First-principles data

We ran DFT-r2SCAN on the (001) surface plane of dinickel boride (Ni2B) [No. 62] (t_film = 9.3 Å) and found that its work function φ is 4.82 eV. We ran DFT-PBEsol on a (100) film of AgAl (about 9 Å thick ({110} on the underlying cubic axes), with Sn for the outermost Al) and found that its work function φ is 4.25 eV. We ran DFT-r2SCAN on BaCa2OSb2Sr(100) [No. 107] (t_film = 12.0 Å) and found that its work function φ is 2.99 eV. When Pd2Se3(0001) [No. 167] (t_film = 10.9 Å) is calculated with DFT (LDA), the work function φ is 5.42 eV. We ran BEEF-vdW on Al2CuIrRu2(101) [No. 123] (t_film = 8.4 Å) and found that its work function φ is 4.50 eV. When the (010) surface of IrCo2Cu2Al5 [C2/m] (6.0 Å film) is calculated with BLYP, the work function φ is 4.04 eV. When the (001) surface of Ca3Ga4Si2 [C2/m] (16.5 Å film) is calculated with HISS, the work function φ is 3.83 eV. We ran DFT-r2SCAN on Mg6NSi2(111) [No. 225] (t_film = 19.5 Å) and found that its work function φ is 3.96 eV. We ran r2SCAN+SOC on the (100) surface of Pd5Sn [C2/m] (8.3 Å film) and found that its work function φ is 4.65 eV. When the (101) surface of Sc5Pd4Au [P4/mmm] (12.8 Å film) is calculated with DFT (LDA), the work function φ is 3.42 eV. When GaLa4Sb(100) [No. 15] (t_film = 8.2 Å) is calculated with DFT-r2SCAN, the work function φ is 2.62 eV. When Al2MgPdPt2Zr3(010) [No. 38] (t_film = 12.4 Å) is calculated with BEEF-vdW, the work function φ is 4.10 eV. We ran DFT-r2SCAN on Al5NbRh4(110) [No. 123] (t_film = 4.2 Å) (remark: doubtful: the k-mesh, or the interpolation on it, may be too coarse) and found that its work function φ is 4.61 eV. We ran vdW-DF2 on the (110) surface of Zr5MoRh4 [P4/mmm] (4.7 Å film) and found that its work function φ is 3.55 eV. We ran DFT (LDA) on a (11-20) film of Ti2O3 (about 8 Å thick, with Se for the outermost O) and found that its work function φ is 4.82 eV. When a slab model of the (010) surface of AlGa2Mg3 (~7 Å thick ({001} of the parent tetragonal lattice), outermost Mg replaced by Ag) is calculated with HSE12+SOC (remark: doubtful), the work function φ is 4.32 eV.